{"formula": "amorphous oxide with a metal composition of In:Ga:Zn = 3:1:1", "case": "In atom (bonded to 5 O; 2.79 Å from the defect) at an O vacancy with one H 2.7 Å away (charge -1; as H on metal; the missing O was bonded to 4 In; the metals nearest to the vacant site are In at 1.9 Å, In at 2.3 Å, In at 2.6 Å, In at 2.7 Å and In at 2.8 Å)", "xc": "DFT-r2SCAN", "remark": "not checked against measurements; a learned potential made the glass; it may ionize in a larger cell; metals trap two of the electrons, and in HSE06 such forms are almost never as stable as charge +1; without the cell's charged background, about 0.2 eV higher per unit of positive charge; with the core hole its sign may differ", "initial-state In 1s binding-energy shift (relative to its element's mean in the defect-free film) [eV]": -0.41, "initial-state In 1s binding-energy shift (relative to the same atom without the defect) [eV]": 0.02}
{"formula": "amorphous oxide of In and Zn in the atomic ratio 1:1", "case": "In atom (bonded to 5 O; 2.83 Å from the defect) at interstitial H (charge -1; as a hydroxyl; nearest metals In at 2.5 Å, In at 2.7 Å, In at 2.8 Å, In at 2.8 Å and In at 3.1 Å)", "xc": "DFT-r2SCAN", "remark": "not checked against measurements; a learned potential made the glass; it may ionize in a larger cell; metals trap two of the electrons, and in HSE06 such forms are almost never as stable as charge +1; without the cell's charged background, about 0.2 eV higher per unit of positive charge; with the core hole its sign may differ", "initial-state In 1s binding-energy shift (relative to its element's mean in the defect-free film) [eV]": -0.15, "initial-state In 1s binding-energy shift (relative to the same atom without the defect) [eV]": -0.01}
{"formula": "amorphous oxide of In and Zn in the atomic ratio 2:1", "case": "In atom (neighbours O at 2.01, 2.15, 2.35, 2.36 and 2.50 Å; H at 1.76 Å; nearest metal Zn at 3.07 Å; 1.76 Å from the defect) at an O vacancy holding one H (charge -1; as H on metal; the missing O was bonded to 3 In and 1 Zn; nearest metals In at 1.9 Å, In at 2.1 Å, In at 2.6 Å, Zn at 2.7 Å and In at 2.9 Å)", "xc": "DFT-r2SCAN", "remark": "not checked against measurements; a learned potential made the glass; it may ionize in a larger cell; metals trap two of the electrons, and in HSE06 such forms are almost never as stable as charge +1; without the cell's charged background, about 0.2 eV higher per unit of positive charge; with the core hole its sign may differ", "initial-state In 1s binding-energy shift (relative to its element's mean in the defect-free film) [eV]": -0.04, "initial-state In 1s binding-energy shift (relative to the same atom without the defect) [eV]": -0.41}
{"formula": "amorphous oxide with a metal composition of In:Ga:Zn = 5:1:6", "case": "In atom (with a share of the trapped electrons; neighbours O at 2.12, 2.24, 2.33 and 2.45 Å; nearest metal In at 2.99 Å; 2.13 Å from the defect) at an O vacancy holding one H (charge -1; as H on metal; the missing O was bonded to 4 In; nearest metals In at 1.5 Å, In at 2.1 Å, In at 2.2 Å, In at 2.5 Å and Zn at 3.7 Å)", "xc": "DFT-r2SCAN", "remark": "not checked against measurements; a learned potential made the glass; it may ionize in a larger cell; metals trap two of the electrons, and in HSE06 such forms are almost never as stable as charge +1; without the cell's charged background, about 0.2 eV higher per unit of positive charge; with the core hole its sign may differ", "initial-state In 1s binding-energy shift (relative to its element's mean in the defect-free film) [eV]": 0.28, "initial-state In 1s binding-energy shift (relative to the same atom without the defect) [eV]": 0.12}
{"formula": "amorphous oxide of In and Ga in the atomic ratio 3:1", "case": "In atom (bonded to 5 O and 1 H; to 5 O without the defect; 2.09 Å from the defect) at an O vacancy with one H 2.6 Å away (charge -1; as H on metal; the missing O was bonded to 3 In; the metals nearest to the vacant site are In at 1.6 Å, In at 2.2 Å, In at 2.5 Å, In at 2.8 Å and Ga at 3.0 Å)", "xc": "DFT-r2SCAN", "remark": "not checked against measurements; a learned potential made the glass; it may ionize in a larger cell; metals trap two of the electrons, and in HSE06 such forms are almost never as stable as charge +1; without the cell's charged background, about 0.2 eV higher per unit of positive charge; with the core hole its sign may differ", "initial-state In 1s binding-energy shift (relative to its element's mean in the defect-free film) [eV]": -0.19, "initial-state In 1s binding-energy shift (relative to the same atom without the defect) [eV]": -0.03}
{"formula": "amorphous oxide of In and Zn in the atomic ratio 5:1", "case": "In atom (bonded to 5 O; to 4 O without the defect; 3.11 Å from the defect) at an O vacancy (charge +2; the missing O was bonded to 3 In and 1 Zn; nearest metals Zn at 2.1 Å, In at 2.4 Å, In at 2.5 Å, In at 2.6 Å and In at 3.1 Å)", "xc": "DFT-r2SCAN", "remark": "not checked against measurements; a learned potential made the glass; without the cell's charged background, about 0.2 eV higher per unit of positive charge; with the core hole its sign may differ", "initial-state In 1s binding-energy shift (relative to its element's mean in the defect-free film) [eV]": -0.11, "initial-state In 1s binding-energy shift (relative to the same atom without the defect) [eV]": -0.07}
{"formula": "amorphous In-Ga oxide (In:Ga = 2:1)", "case": "In atom (bonded to 6 O; to 7 O without the defect; 2.38 Å from the defect) at an O vacancy (charge 0; the missing O was bonded to 2 In and 2 Ga; nearest metals Ga at 1.6 Å, In at 2.1 Å, Ga at 2.2 Å, In at 2.4 Å and Ga at 3.4 Å)", "xc": "DFT-r2SCAN", "remark": "not checked against measurements; a learned potential made the glass; the structure isn't a minimum in HSE06; with the core hole its sign may differ", "initial-state In 1s binding-energy shift (relative to its element's mean in the defect-free film) [eV]": 0.50, "initial-state In 1s binding-energy shift (relative to the same atom without the defect) [eV]": 0.23}
{"formula": "amorphous In-Zn oxide (In:Zn = 1:2)", "case": "In atom (bonded to 5 O; 2.75 Å from the defect) at interstitial H (charge +1; as a hydroxyl; nearest metals Zn at 2.3 Å, Zn at 2.5 Å, In at 2.7 Å, In at 2.7 Å and In at 2.7 Å)", "xc": "DFT-r2SCAN", "remark": "not checked against measurements; a learned potential made the glass; without the cell's charged background, about 0.2 eV higher per unit of positive charge; with the core hole its sign may differ", "initial-state In 1s binding-energy shift (relative to its element's mean in the defect-free film) [eV]": 0.41, "initial-state In 1s binding-energy shift (relative to the same atom without the defect) [eV]": 0.15}